elemental silicon-I, O-O pair (O_i–O_i), charge 0, atom: Si with 2 O at 1.62 Å and 2 Si at 2.30 Å, 1.6 Å from the defect | r2SCAN ΔSCF (remark: such values missed their lab check; one k-point can split like atoms by about 0.3 eV; the frozen core may make Si's shifts 10 to 20% too large; r2SCAN's shift here is over 25% off that measured for like bonds) | core-level Si 2p binding-energy shift (relative to the perfect crystal) 1.10 eV | initial-state part of the Si 2p shift (relative to the perfect crystal) 0.45 eV | final-state (screening) part of the Si 2p shift (relative to the perfect crystal) 0.65 eV